formula; case; functional; remark; result
Ru at the Σ13 (431)[-111] symmetric tilt grain boundary in fcc Cu; substituting for Cu 1.3 Å from the boundary plane, one solute atom per 0.98 nm²; r²SCAN; this method missed its lab check; dopant or impurity segregation energy, bulk Cu substitutional site as zero (negative if trapped) 0.02 eV
gaseous Co(nacnac)2; nacnac: N,N'-dimethyl-2,4-pentanediiminato; ωB97M-V//PBE0-D3(BJ); -; ground-state spin multiplicity (2S+1) 4